Calculated properties

compound, space group, theory, shear modulus G [GPa], Young's modulus of elasticity [GPa], Poisson's ratio, volumetric mass density [g/cm³], bulk modulus B [GPa], universal anisotropy index A^U, observed
Zr3Ru2RhGa3, No. 189, r²SCAN, 52.3, 142, 0.36, 8.63, 162, 1.1, -
Ta2GaC MAX phase, P63/mmc, r²SCAN, 122, 307, 0.26, 13, 211, 0.28, density 13.05 g/cm³ (theoretical density from lattice parameters)
ScMg4Rh5, P4/mmm, r²SCAN, 65.9, 169, 0.29, 7.22, 132, 0.06, -
Cu6Zn2Al, C2/m, r²SCAN, 41.7, 114, 0.37, 8.15, 143, 7.4, -
Y3Au2Ge4, No. 12, r²SCAN, 46.7, 120, 0.29, 8.23, 88.4, 0.54, -
hexagonal dysprosium hydroxide, -, r²SCAN, 36.3, 95.5, 0.32, 5.94, 83.7, 0.23, density 5.86 g/cm³
Sr3InAs3, Pnma, r2SCAN+rVV10, 26.3, 65.3, 0.24, 4.89, 41.7, 0.21, -
Cs2SiH5F, No. 107, r²SCAN, 8.1, 21.0, 0.30, 3.30, 17.4, 0.10, -
low-temperature monoclinic sodium closo-dodecaborate, -, r²SCAN, 6.7, 17.4, 0.29, 1.22, 12.6, 1.5, -
LiScS2, No. 166, r²SCAN, 39.4, 96.6, 0.23, 2.69, 57.6, 0.55, -
ZrNbSnC, P-3m1, r²SCAN, 85.1, 214, 0.26, 7.71, 144, 0.29, -
Sc2IrAgC, P4/mmm, r²SCAN, 77.5, 197, 0.27, 8.16, 133, 1.4, -
ScIn3S6, No. 11, r²SCAN, 27.1, 72.1, 0.33, 4.60, 68.4, 1.1, -
Ta3B4, Immm, r²SCAN, 225, 542, 0.21, 13.5, 309, 0.12, "density 13.6 g/cm³ (δ, orthorhombic, theoretical density)"
La9ScSn2, No. 123, r²SCAN, 21.0, 52.6, 0.25, 6.41, 35.0, 0.48, -
cesium iron pyrophosphate (CsFeP2O7), No. 14, r2SCAN+U, 40.6, 100, 0.23, 3.83, 61.8, 0.19, -
Ca2RhIr3P4, No. 115, r²SCAN, 63.7, 170, 0.33, 9.09, 169, 0.16, -
Mn3Cr(PO4)6, No. 146, r2SCAN+U, 54.5, 132, 0.21, 3.24, 74.8, 0.36, -
NiPdRhS4, No. 74, r²SCAN, 32.4, 89.3, 0.38, 5.64, 124, 0.06, -
CsCl-type ScAl, -, r²SCAN, 46.9, 118, 0.26, 3.12, 81.9, 6.6, -
YBiS3, No. 11, r2SCAN+rVV10, 18.9, 48.2, 0.27, 5.07, 28.4, 2.1, -
Y4Cu3Al, No. 25, r²SCAN, 17.0, 47.0, 0.38, 5.29, 67.2, 5.7, -
calcium nitride fluoride (Ca2NF), No. 227, r²SCAN, 49.8, 123, 0.23, 3.07, 76.4, 0.21, -
Ti2ZnAl3, No. 65, r²SCAN, 85.8, 207, 0.21, 4.33, 117, 0.25, -
TiSiTe6, No. 12, r2SCAN+rVV10, 15.8, 39.2, 0.24, 5.96, 22.8, 2.2, -
LaMg4Rh, Pmma, r²SCAN, 22.3, 57.9, 0.30, 4.02, 47.5, 3.1, -
Hf4Ni4Si7, No. 139, r²SCAN, 111, 277, 0.25, 9.14, 183, 0.12, -
spinel Y2CdS4, No. 227, r2SCAN+rVV10, 23.3, 63.0, 0.35, 3.95, 70.0, 0.55, "density 3.94 g/cm³ (spinel, X-ray density)"
TiCoIr6, P4/mmm, r²SCAN, 178, 450, 0.27, 18.8, 319, 0.60, -
BaNiAgP, No. 129, r²SCAN, 21.0, 55.6, 0.32, 6.27, 52.2, 2.4, -
C10H16N2S4, No. 2, r2SCAN+rVV10, 4.4, 11.6, 0.33, 1.52, 10.9, 4.3, -
Ca8In2Sn, No. 12, r²SCAN, 17.8, 43.9, 0.23, 3.03, 26.9, 0.94, -